DFT results

crystal & space group & case & observed & method & remark & result \\
\hline
SrMg2Zn2Ga2 & R-3m & - & - & PBEsol & - & volume 21 Å³/atom \\
In2SbBi & I-42d & - & - & PBEsol & without LO-TO splitting & highest zone-center phonon 169 cm-1 \\
Mg2Zr3In3 & C222 & - & - & MACE-MPA-0 (machine-learned potential) & - & volume 22 Å³/atom \\
Ga3PAs2 & Imm2 & - & - & r2SCAN & - & formation energy -0.5 eV/atom \\
Zn7Sb & P-6m2 & - & - & OFR2 & - & volume 17 Å³/atom \\
Mn2Fe3 & C2/m & - & - & PBEsol & - & lowest optical phonon at the zone centre (negative if imaginary) 126.0 cm⁻¹ \\
tetragonal SiS2 & I-42d & +1.12% shear strain between [110] and [001] & - & PBEsol & - & energy relative to the unstrained cell 0.274 meV/atom; shear stress 0.360 GPa \\
Rb2Cu2SeTe & P-6m2 & - & - & OFR2 & - & volume 28 Å³/atom \\
Pb2MgSnTe4 & R3m & +2% biaxial strain in the (11-20) plane & - & PBEsol & - & theoretical band gap 0.3 eV \\
Co7Au & Fm-3m & - & - & MACE-MPA-0 (machine-learned potential) & without LO-TO splitting & highest zone-center phonon 258 cm-1 \\
Rb2AuBr & R-3m & - & - & LDA & - & electron effective mass 0.34 m_e \\
Sc2GaC & P63/mmc & - & - & r2SCAN & - & volume 17 Å³/atom \\
Ag5Pt & Pmmm & - & - & HSE06 & - & formation energy 0.0 eV/atom \\
Ti3TeO5 & P31m & - & - & SevenNet-0+D3(BJ) (machine-learned potential) & - & formation energy -2.5 eV/atom \\
Ba6Cu2AuBi3 & Immm & - & - & rev-vdW-DF2 & - & formation energy -0.7 eV/atom \\
Al7P4Sb3 & R3m & - & - & PBEsol+D3 & - & theoretical smallest direct gap 0.434 eV \\
Nb8Ag & I4/mmm & - & - & LDA & - & volume 17 Å³/atom \\
Cu2PdZn4 & I4/mmm & - & - & r2SCAN+SOC & - & formation energy -0.2 eV/atom \\
LiBS2 & I-42d & - & - & SevenNet-0+D3(BJ) (machine-learned potential) & - & bulk modulus 64 GPa \\
ZnGeO3 & Amm2 & - & - & HSE06 & - & volume 14 Å³/atom \\
CaPbScIn & F-43m & - & - & optB88-vdW & - & bulk modulus 46 GPa \\
Mg4SnS3Se2 & Imm2 & - & - & PBEsol & - & elastic Debye temperature 389.9 K; hole mass (harmonic mean over directions) 0.258 m_e \\
Cu2CdSnSTe3 & Cm & - & - & HSE06 & - & volume 28 Å³/atom \\
L12 FePt3 & Pm-3m & -1.6% biaxial strain in the (001) plane & unstrained FePt3 (Cu3Au type, Pm-3m): ordered moment = 3.3 μB (for Fe, atomically ordered, neutron diffraction) & HSE06 & not the ground state & density of states within about 0.2 eV of the Fermi level 0.342 states/eV per atom; spin polarisation near the Fermi level -17.99 %; largest spin moment on one atom 3.833 μB; energy relative to the unstrained cell 7.837 meV/atom; mean in-plane stress, positive in tension -5.418 GPa \\